Computed values

TiNbN2 in I41/amd, (001) surface, 6.4 Å film | DFT-PBE (remark: doubtful: it includes the strain energy of another functional's geometry) | surface energy 1.3 J/m²